DFT results

Calculations on rhombohedral CuGaSi2O6 (R3) with HSE yield a mean atomic volume of 9 Å3/atom. Calculations on tetragonal Nb5V2 (I4/mmm) (-3.6% biaxial strain parallel to (001)) with r²SCAN yield a mean atomic volume of 16 Å3/atom. With GGA-PBEsol, we obtain for monoclinic ordered Cd2Mn3Te0.5S1.5Se3 (Pm) (magnetic moments reversed on every other (010) plane) a mean atomic volume of 25 Å3/atom. With GGA-PBEsol, we obtain for TlVBr6 (F-43m) a mean atomic volume of 31 Å3/atom.